DFT results

- Rh(110) substrate with a pseudomorphic Pd coating, 1 ML thick: r2SCAN+rVV10 (remark: the slab's magnetism may be an artefact) surface work function 4.75 eV, minimum first-layer–substrate Rh distance 2.68 Å, Bader charge per atom in the first layer -0.08 e, surface-layer spin moment per atom, magnitude, from Hirshfeld analysis 0.06 μ_B, top-layer d-band center, ε_d − E_F -2.14 eV
- amorphous Al2O3 with 7.2 OH/nm², MoO2Cl2 adsorbed on a full inhibitor layer of 1-octanethiol (bound by OctSH + OH* → C8H17S* + H2O; 4.5 per nm²), less one molecule per cell,, 1.11 nm² periodic slab model: transition-state theory on optB88-vdW//r2SCAN+rVV10 (remark: not checked against measurements; one patch of a glass that a learned potential made; the slab has a lower form; with estimated vibrations) Arrhenius activation energy of molecular desorption at 400 °C 0.66 eV, lg(k_des/s⁻¹), molecular desorption, T = 250 °C 10.9, lg(k_des/s⁻¹), molecular desorption, T = 400 °C 12.3, lg(k_des/s⁻¹), molecular desorption, T = 550 °C 13.2